Calculated properties

Q: What does HSE06 ΔSCF on r2SCAN geometries give for Zr on the La site next to N on the O site (ZrLa–NO) in A-type lanthanum oxide (charge -2, on the O site with 6 La at 2.73 Å, atom: N with 1 Zr at 2.09 Å and 5 La at 2.69 to 3.25 Å, part of the defect) (remark: such values missed their lab check)?
A: The N 1s core-level binding energy shift relative to substitutional N on the O site in charge state -1 is 0.14 eV.

Task: estimate the HSE06 ΔSCF on r2SCAN+rVV10 geometries result for an N atom (bonded to H and 2 C, and to Al of the surface) of intact adsorbed HNEtMe on bare, unpassivated (0001) surface of the α polymorph of Al2O3 (adsorbate coverage of 0.73 per nm²) (remark: not checked against measurements).
Answer: core-level N 1s binding-energy shift (relative to N bonded to H and 2 C in gaseous HNEtMe) 1.48 eV

Q: What does HSE06 ΔSCF on r2SCAN+rVV10 geometries give for an N atom (bonded to 2 C and Hf, and to Si of the surface) of intact adsorbed HfCp(NMe2)3 on bare Si0.5Ge0.5(100), with buckled dimers (p(2×2)) (coverage 0.82 per nm²) (remark: not checked against measurements; one random arrangement of the alloy; partly dissociated, with a bond stretched by over 18%; at best metastable, as a reacted form is lower)?
A: The N 1s CLS referenced to N bonded to 2 C and Hf in free CpHf(NMe2)3, average of 3 like atoms is 1.18 eV.

Task: estimate the r2SCAN ΔSCF on HSE06 geometries result for an N atom (bonded to 3 Si at 1.70 to 1.72 Å; 4.7 Å from the defect's centre; 3.7 Å into the amorphous Si4O5N2 from the other interface) at interstitial H (charge -1; 4.2 Å into the amorphous Si4O5N2 from the interface) in a stack of Si(001)–Si4O5N2 interface (remark: atoms' shifts narrowly missed their lab check; one small model of the interface).
Answer: N 1s BE shift vs. the same atom without the defect -0.35 eV

Task: estimate the HSE06 ΔSCF on r2SCAN+rVV10 geometries result for an N atom (in C2H6N; bonded to 2 C, and to Al of the surface) of reacted W(NtBu)2(NMe2)2 (split into C10H24N3W (on Al and N) and C2H6N (on Al)) on clean (10-10)-oriented AlN surface (adsorbate coverage of 0.59 per nm²) (remark: not checked against measurements; other products may be lower).
Answer: N 1s core-electron binding-energy shift compared with N bonded to 2 C and W in isolated gas-phase W(NtBu)2(NMe2)2 -0.99 eV

Q: What does PBEsol ΔSCF on r2SCAN+rVV10 geometries give for an N atom (bonded to 2 C and Hf; one of 2 alike) of intact adsorbed HfCp(NMe2)3 on Mo(110) (clean surface) (adsorbate coverage of 0.89 per nm²) (remark: not checked against measurements; partly dissociated, with a bond stretched by over 18%)?
A: The core-level N 1s binding-energy shift (relative to N bonded to 2 C and Hf in gaseous HfCp(NMe2)3, a mean over 3 such atoms, after adding the adsorbate-free surface's work function) is -0.28 eV.

Task: estimate the PBEsol ΔSCF on r2SCAN+rVV10 geometries result for an N atom (in NH2; bonded to 2 H, and to 2 Cu of the surface; one of 2 alike) of the adsorbed product of the step N2H4 → NH2* + NH2* (N2H4 dissociates at its N-N bond) on Cu(110) (clean surface) (adsorbate coverage of 0.93 per nm²) (remark: not checked against measurements; the product may have lower forms).
Answer: work-function-corrected N 1s BE shift (adsorbate-free surface Φ added) relative to N bonded to 2 H and N in gas-phase N2H4 -3.65 eV

Task: estimate the HSE06 ΔSCF on r2SCAN+rVV10 geometries result for an N atom (bonded to 2 C and Hf, and to Si of the surface; one of 2 alike) of intact adsorbed Hf(NEtMe)4 on clean Si(100)-p(2×2) surface with asymmetric dimers (adsorbate coverage of 0.42 per nm²) (remark: not checked against measurements).
Answer: XPS chemical shift of N 1s referenced to N bonded to 2 C and one Hf in TEMAHf vapor 1.44 eV

Task: estimate the RPBE ΔSCF on r2SCAN+rVV10 geometries result for an N atom (bonded to N, and to Ta of the surface) of intact adsorbed N2 on clean c-TaN(100) with a distorted structure (adsorbate coverage of 0.65 per nm²) (remark: not checked against measurements; the thin slab distorts; the surface is metastable, as it has a lower form; the slab is probably too thin, so it may be 0.4 eV off).
Answer: N 1s XPS BE shift (ref. N bonded to N in N2 gas, adsorbate-free surface WF added) -8.55 eV

Q: What does PBEsol ΔSCF on HSE06 geometries give for an N atom (bonded to 1 Al at 1.80 Å and 3 Ga at 1.90 to 1.96 Å; 1.9 Å from the defect's centre; 1.6 Å into the Al0.25Ga0.75N from the interface at the metal face (0001) of Al0.25Ga0.75N) at a Ga dangling bond (backed by three N) (charge +1; 0.7 Å into the Al0.25Ga0.75N from the interface at the metal face (0001) of Al0.25Ga0.75N) in a stack of SiO2 on polar-face Al0.25Ga0.75N (remark: atoms' shifts narrowly missed their lab check; one small model of the interface)?
A: The N 1s BE shift vs. the same atom without the defect is 0.50 eV, the N 1s chemical shift due to initial-state effects, relative to the same atom in the defect-free system is 0.43 eV and the final-state component of the N 1s CLS vs. the same atom in the defect-free cell is 0.07 eV.

Task: estimate the HSE06 ΔSCF on r2SCAN+rVV10 geometries result for an N atom (in a molecule with no bond to the surface; bonded to H and 2 C; accepting an H bond from O) of intact adsorbed HNEt2 on amorphous SiO2 surface at a coverage of 4.1 OH per nm² (adsorbate coverage of 0.69 per nm²) (remark: not checked against measurements; one small patch, and a learned potential made the glass; the surface is metastable, as it has a lower form; at best metastable, as a reacted form is lower).
Answer: core-level N 1s binding-energy shift (relative to N bonded to H and 2 C in gaseous HNEt2) 0.65 eV

Task: estimate the r2SCAN ΔSCF on HSE06 geometries result for an N atom (bonded to 1 H at 1.01 Å and 2 Si at 1.71 to 1.75 Å; 5.1 Å from the defect's centre; 2.9 Å into the amorphous Si3N4 from the other interface) at an N vacancy (charge -1; 5.8 Å into the amorphous Si3N4 from the interface) in a stack of SiO2 with an underlying Si3N4 layer (remark: atoms' shifts narrowly missed their lab check; one small model of the interface; a lower structure may be missing).
Answer: N 1s BE shift vs. the same atom without the defect -0.17 eV

Q: What does PBEsol ΔSCF on r2SCAN+rVV10 geometries give for an N atom (bonded to 2 C and Sn; one of 2 alike) of intact adsorbed Sn(NMe2)4 on fluorinated monoclinic HfO2(-111), with 18.3 F per nm² (coverage 0.76 per nm²) (remark: not checked against measurements; the surface is metastable, as it has a lower form; a bond of the surface opens)?
A: The N 1s binding energy shift with respect to N bound to 2 C and one Sn in gas-phase TDMASn is 2.17 eV.

Q: What does PBEsol ΔSCF on r2SCAN+rVV10 geometries give for an N atom (bonded to 2 C and Zr, and to Mg of the surface; one of 3 alike) of intact adsorbed ZrCp(NMe2)3 on clean (100)-oriented MgO surface (adsorbate coverage of 0.71 per nm²) (remark: not checked against measurements; a bond of the surface opens)?
A: The shift in N 1s binding energy from N bonded to 2 C and Zr in gas-phase ZrCp(NMe2)3 (mean over 3 atoms) is -0.49 eV.

Task: estimate the PBEsol ΔSCF on HSE06 geometries result for an N atom (bonded to 1 Si at 1.89 Å and 3 Ga at 1.95 to 2.00 Å; bonded to the added Si; 1.3 Å into the GaN from the interface at the Ga face (0001) of GaN) at a Ga dangling bond (backed by three N) with Si in place of the Ga (charge 0; 0.6 Å into the GaN from the interface at the Ga face (0001) of GaN) in a stack of SiO2 on polar-face GaN (remark: atoms' shifts narrowly missed their lab check; one small model of the interface).
Answer: N 1s XPS peak shift towards higher binding energy from the mean peak position inside defect-free GaN -0.23 eV, initial-state N 1s CLS vs. the mean line of the defect-free GaN interior -0.19 eV and total N 1s BE shift minus its initial-state part (ref. mean line inside defect-free GaN) -0.04 eV

Q: What does HSE06 ΔSCF on r2SCAN geometries give for N on the O site next to Hf on the In site (NO–HfIn) in bixbyite indium oxide (charge 0, on the In site with 6 O at 2.13 to 2.23 Å, atom: N with 1 Hf at 2.07 Å and 3 In at 2.13 to 2.20 Å, part of the defect) (remark: such values missed their lab check)?
A: The N 1s core-level binding energy shift relative to substitutional N on the O site in charge state -1 is 0.42 eV.

Q: What does r2SCAN ΔSCF on r2SCAN+rVV10 geometries give for an N atom (bonded to 2 C and Hf) of intact adsorbed HfCp(NMe2)3 on bare NiSi(010), in the setting Pnma, whose b is the shortest axis (coverage 0.44 per nm²) (remark: not checked against measurements; the thin slab distorts; the surface is metastable, as it has a lower form)?
A: The core-level N 1s binding-energy shift (relative to N bonded to 2 C and Hf in gaseous HfCp(NMe2)3, a mean over 3 such atoms, after adding the adsorbate-free surface's work function) is -0.03 eV, the initial-state part of the N 1s shift (relative to N bonded to 2 C and Hf in gaseous HfCp(NMe2)3, a mean over 3 such atoms, after adding the adsorbate-free surface's work function) is 1.91 eV and the final-state (screening) part of the N 1s shift (relative to N bonded to 2 C and Hf in gaseous HfCp(NMe2)3, a mean over 3 such atoms, after adding the adsorbate-free surface's work function) is -1.94 eV.

Q: What does r2SCAN ΔSCF on HSE06 geometries give for an N atom (bonded to 3 Si at 1.74 to 1.80 Å; 1.5 Å from the defect's centre; 4.6 Å into the amorphous Si2N2O from the interface) at an N vacancy (charge +1; 4.6 Å into the amorphous Si2N2O from the interface) in a stack of Si(001)–Si2N2O interface (remark: atoms' shifts narrowly missed their lab check; one small model of the interface)?
A: The N 1s BE shift vs. the same atom without the defect is 1.10 eV.

Q: What does r2SCAN ΔSCF on HSE06 geometries give for an N atom (bonded to 3 Si at 1.70 to 1.85 Å; 1.9 Å from the defect's centre; 3.6 Å into the amorphous Si3N4 from the interface at the N face (000-1) of GaN) at a Si dangling bond (backed by three N) (charge -1; 5.2 Å into the amorphous Si3N4 from the interface at the N face (000-1) of GaN) in a stack of Si3N4 on polar-face GaN (remark: atoms' shifts narrowly missed their lab check; one small model of the interface; includes this model's interface dipole)?
A: The N 1s XPS peak shift towards higher binding energy from the mean peak position inside defect-free GaN is -1.31 eV.

Task: estimate the r2SCAN ΔSCF on r2SCAN+rVV10 geometries result for an N atom (in C2H6N; bonded to 2 C, and to P of the surface) of reacted Sn(NMe2)4 (split into C6H18N3Sn (on In) and C2H6N (on P)) on clean (110)-oriented InP surface (adsorbate coverage of 0.68 per nm²) (remark: not checked against measurements; other products may be lower).
Answer: N 1s binding energy shift with respect to N bound to 2 C and one Sn in gas-phase TDMASn 0.40 eV, initial-state shift ΔE_init(N 1s) relative to N bonded to 2 C and Sn in a free Sn(NMe2)4 molecule 1.91 eV and screening contribution to the N 1s binding-energy shift relative to N bonded to 2 C and Sn in tetrakis(dimethylamido)tin vapour -1.51 eV

Task: estimate the r2SCAN ΔSCF on HSE06 geometries result for an N atom (bonded to 4 Ga at 1.92 to 1.97 Å; 3.2 Å from the defect's centre; 3.5 Å into the GaN from the interface at the N face (000-1) of GaN) at an N vacancy (charge -1; 3.6 Å into the GaN from the interface at the N face (000-1) of GaN) in a stack of epitaxial Al0.25Ga0.75N on GaN(0001) with no misfit strain relaxation (remark: atoms' shifts narrowly missed their lab check; one small model of the interface; the alloy is an ordered stand-in).
Answer: N 1s BE shift vs. the same atom without the defect -0.60 eV

Task: estimate the PBEsol ΔSCF on r2SCAN+rVV10 geometries result for an N atom (in C6H16HfN2; bonded to 2 C and Hf, and to Zr of the surface) of the adsorbed product of the step O-H* + O-Hf(NEtMe)3* → (O)2Hf(NEtMe)2* + HNEtMe (earlier: Hf(NEtMe)4 binds at O-H and loses NEtMe as HNEtMe) on hydroxylated monoclinic ZrO2(-111), with 4.5 bridging OH per nm² (coverage 0.75 per nm²) (remark: not checked against measurements; the product may have lower forms).
Answer: XPS chemical shift of N 1s referenced to N bonded to 2 C and one Hf in TEMAHf vapor -0.29 eV

Task: estimate the PBEsol ΔSCF on HSE06 geometries result for an N atom (bonded to 3 Si at 1.67 to 1.73 Å; 4.3 Å from the defect's centre; 3.7 Å into the amorphous Si3N4 from the other interface) at interstitial H (charge -1; 4.6 Å into the amorphous Si3N4 from the interface) in a stack of Si(001)–Si3N4 interface (remark: atoms' shifts narrowly missed their lab check; one small model of the interface).
Answer: N 1s BE shift vs. the same atom without the defect -0.14 eV, N 1s chemical shift due to initial-state effects, relative to the same atom in the defect-free system -0.13 eV and final-state component of the N 1s CLS vs. the same atom in the defect-free cell -0.01 eV

Q: What does r2SCAN ΔSCF on HSE06 geometries give for an N atom (bonded to 2 Al at 1.89 to 2.15 Å and 2 Ga at 1.94 to 1.96 Å; 3.2 Å from the defect's centre; 0.8 Å into the Al0.25Ga0.75N from the interface at the N face (000-1) of Al0.25Ga0.75N) at an N dangling bond (backed by three Al) (charge 0; spin moment 1 μB; 1.3 Å into the Al0.25Ga0.75N from the interface at the N face (000-1) of Al0.25Ga0.75N) in a stack of Al2O3/Al0.25Ga0.75N(0001) stack (remark: atoms' shifts narrowly missed their lab check; one small model of the interface; the glass has partly ordered; the mean of any spin-split line)?
A: The N 1s BE shift vs. the same atom without the defect is 0.00 eV.

Q: What does PBEsol ΔSCF on r2SCAN+rVV10 geometries give for an N atom (bonded to 2 C and Zr; one of 2 alike) of intact adsorbed Zr(NMe2)4 on Al(111) (clean surface) (adsorbate coverage of 0.91 per nm²) (remark: not checked against measurements; the hole is probably overscreened in this small cell; a charge-transfer final state, so the main line may lie higher)?
A: The N 1s XPS chemical shift vs. N bonded to 2 C and Zr in gas-phase Zr[N(CH3)2]4 (adsorbate-free surface work function added) is -0.30 eV.

Q: What does r2SCAN ΔSCF on r2SCAN+rVV10 geometries give for an N atom (in C6H18N3Zr; bonded to 2 C and Zr; one of 2 alike) of the adsorbed product of the step O-H* + Zr(NMe2)4 → O-Zr(NMe2)3* + HNMe2 on OH-terminated β-Ga2O3(010) with 5.8 terminal and 5.8 bridging hydroxyls per nm² (adsorbate coverage of 0.73 per nm²) (remark: not checked against measurements; the product may have lower forms)?
A: The N 1s CLS (reference: N coordinated to 2 C and 1 Zr in a free Zr(NMe2)4 molecule) is -0.76 eV, the initial-state component of the N 1s chemical shift with respect to nitrogen bonded to 2 C and one Zr in gaseous tetrakis(dimethylamino)zirconium is 0.06 eV and the final-state contribution to the N 1s core-level shift vs. N bonded to 2 C and Zr in gas-phase Zr(NMe2)4 is -0.82 eV.